We ran HSE06+D3 on Br1 Cl1 Lu1 Sc1 Te2 (space group Pmm2, orthorhombic) (+3% equibiaxial strain in (001), other strain components zero) (remark: without LO-TO splitting) and found that its highest-frequency Γ mode without LO–TO splitting is 264 cm-1.